DFT results

formula, symmetry, theory, volume per atom [Å³ per atom]
GaBNSb, No. 25, DFT-PBEsol, 17
AuGaNI, No. 160, DFT-r2SCAN, 22